Q: What does r2SCAN give for an O atom (bonded to 2 In and 1 Ga; 2.53 Å from the defect) at an O vacancy (charge +2; the missing O was bonded to 1 Ga and 2 Zn; nearest metals Zn at 2.0 Å, Zn at 2.0 Å, Ga at 2.6 Å, Ga at 2.9 Å and In at 3.7 Å) in InGaZnO4 with an amorphous structure (remark: not checked against measurements; a learned potential made the glass; includes a lasting rearrangement of the glass; without the cell's charged background, about 0.2 eV higher per unit of positive charge; with the core hole its sign may differ)?
A: The initial-state O 1s core-level shift (CLS) from the mean O binding energy in the defect-free film is 0.44 eV and the initial-state contribution to the O 1s binding energy shift, referenced to the same atom with no defect present is 0.32 eV.

Task: estimate the transition-state theory on HSE06-D3(BJ)//r2SCAN+rVV10 result for the reaction O-H* + MoO2Cl2 → O-MoO2Cl* + HCl on a-HfO2 slab with 6.7 surface OH per nm² (1.19 nm² periodic slab, gas held at 10 Pa) (remark: not checked against measurements; one patch of a glass that a learned potential made; with estimated vibrations).
Answer: E_A (Arrhenius) for volatile product desorption at 250 °C 0.30 eV and decadic logarithm of the rate constant for release of the gaseous product from the surface in s⁻¹ at 250 °C 12.8

Task: estimate the transition-state theory on ωB97M-V//r2SCAN+rVV10 result for the reaction O-H* + HfCp(NMe2)3 → O-Hf(C5H5)(NMe2)2* + HNMe2 (HfCp(NMe2)3 = (cyclopentadienyl)tris(dimethylamido)hafnium) on a-SiO2 slab with 4.1 surface OH per nm² (1.45 nm² periodic slab, gas held at 10 Pa) (remark: r2SCAN+rVV10 missed its lab check on sticking probabilities; one patch of a glass that a learned potential made; the slab has a lower form).
Answer: log10(k_rev/s⁻¹) at 250 °C 8.3 and log10 of the reactive uptake coefficient at 250 °C 0.0

Q: What does rev-vdW-DF2 give for W(C2H5)F4/W(110) (remark: this method missed its lab check; some starts fell apart, so it may be short-lived)?
A: The formation energy taking W(s), CH4(g), HF(g) and H2(g) as the reference states is -2.92 eV.

Task: estimate the harmonic transition-state theory on rev-vdW-DF2 result for the reaction SiI* → I* + Si* on Mo(110) precovered with 16.9 Si per nm² (1.12 nm² cell) (remark: this method missed its lab check on clean surfaces' barriers; the surface itself rearranges; the barrier may be too high, as the path starts above the reactants' lowest state; the saddle has no imaginary mode on a rigid slab).
Answer: log10 of the rate constant of the forward reaction in s⁻¹ at 200 °C 8.7, log10 of the rate constant of the forward reaction in s⁻¹ at 300 °C 9.5 and log10 of the rate constant of the forward reaction in s⁻¹ at 400 °C 10.0

Task: estimate the ωB97M-V//ωB97X-D3(BJ) result for the gas-phase dissociation RuMeCl⁺ → RuMe⁺ + Cl (remark: not checked against measurements; a ground state's spin is unsure).
Answer: reaction energy for dissociation at 0 K 2.98 eV

Q: What does HSE06 ΔSCF give for an O atom (bonded to 2 Si at 1.65 Å with an angle of 113°; 1.6 Å into the amorphous SiO2 from the interface) in a stack of layer of (100)-oriented o-Hf0.5Zr0.5O2 with an amorphous SiO2 underlayer (remark: atoms' shifts narrowly missed their lab check; one small model of the interface; the alloy is an ordered stand-in; includes this model's interface dipole)?
A: The O 1s core-level shift (CLS) from the average BE inside the orthorhombic Hf0.5Zr0.5O2 layer is 1.56 eV.

Task: estimate the optB88-vdW//rev-vdW-DF2 result for the reaction CCHC(C)CHCCHC* → CHCCHC(C)CHC* + C* on Ru(10-11) (remark: the same calculation in rev-vdW-DF2 missed its lab check).
Answer: E_TS − E_IS, with the adsorbed reactant as initial state 1.22 eV

Task: estimate the DD-r2SCAN result for Mo on Si's site in 3C-SiC [F-43m] (in its lowest form at each charge) (remark: not checked against measurements).
Answer: isotropic elastic dipole in charge state 0 (positive for lattice expansion) 11.2 eV

Q: What does r2SCAN+rVV10 with PBEsol's Born charges and ε∞ give for the perovskite polymorph of CaHfO3 (single-domain (111) film, 0% epitaxial strain, P21/c phase, pseudocubic setting a ≤ b ≤ c, T = 0 K, fixed strain) (remark: not checked against measurements)?
A: The lowest principal static dielectric constant is 24.3, the intermediate principal static dielectric constant is 25.7 and the maximum principal static relative permittivity is 36.2.

Task: estimate the r2SCAN ΔSCF on r2SCAN+rVV10 geometries result for a surface Ir atom (bonded to 9 Ir, and to In of the adsorbate; level with the adsorbate-free surface's top heavy atom; one of 3 alike) beside reacted InCl3 (split into Cl2In (on Ir) and Cl (on Ir)) on clean (111) surface of iridium (adsorbed at a surface density of 0.98 × 10¹⁴ per cm²) (remark: its lab check passed, but had no case like this; other products may be lower).
Answer: binding energy of the Ir 4f7/2 photoemission line (zero at the Fermi level, calibrated using one measured line) 60.31 eV, Ir 4f7/2 binding energy shift relative to the substrate peak -0.49 eV, Ir 4f7/2 initial-state shift vs. the substrate line -0.56 eV and core-hole screening contribution to the Ir 4f7/2 BE shift relative to the substrate signal 0.07 eV

Task: estimate the HSE06 result for a chlorine substitutional on nitrogen (Cl_N) in wurtzite indium(III) nitride [P6_3mc, no. 186] (Δμ_i = 0 for all elements, relative to the elemental phases) (remark: an unsure finite-size correction; not checked against measurements).
Answer: formation energy for E_F in the middle of the band gap -2.42 eV, q minimizing the formation energy E_f(q) at E_F = E_g/2 above the VBM 2 e and defect formation energy of the +2 charge state for E_F at the valence band edge -3.10 eV